We ran HSE06 (partly with r2SCAN force constants) + T-matrix and Boltzmann transport on Co at the Al position in alpha-aluminum(III) oxide (charge state -1, 3 unpaired electrons, free-carrier scattering neglected, defect concentration 1 × 10²⁰ cm⁻³) (remark: the same calculation in r2SCAN missed its lab check on dopants that give free carriers; the defect's scattering is probably a little low; leaves out scattering by the defect's spin or reorientation) and found that its κL (⊥ c, 300 K) is 31.2 W m⁻¹ K⁻¹ and its c-axis lattice thermal conductivity κL at 300 K is 32.0 W m⁻¹ K⁻¹.